{"compound": "YAgSn₂S₄", "space_group": "P2/m", "method": "LAK", "remark": "doubtful", "hole effective mass (harmonic mean over directions) [m₀]": 0.309}
{"compound": "Ba₃MgO", "space_group": "Pm-3m", "method": "optB88-vdW", "DOS within ~0.2 eV of EF [states/eV per atom]": 0.996, "Voigt–Reuss–Hill shear modulus [GPa]": 12.69, "Young's modulus E in the Hill approximation [GPa]": 33.32, "second-order elastic constant C11 [GPa]": 38.44, "second-order elastic constant C12 [GPa]": 25.39, "second-order elastic constant C44 [GPa]": 19.76}
{"compound": "BiO2", "space_group": "C2/c", "system": "-2.4% uniaxial strain along [100], other dimensions held", "method": "DFT-r2SCAN", "mean nearest-neighbour (NN) spacing [Å]": 2.097, "minimum distance from Bi to its nearest neighbors [Å]": 2.059, "maximum distance from Bi to its first-shell neighbors [Å]": 2.301}
{"compound": "Au₃Sn₂In", "space_group": "P-6m2", "method": "DFT-r2SCAN", "DOS within ~0.2 eV of EF [states/eV per atom]": 0.301}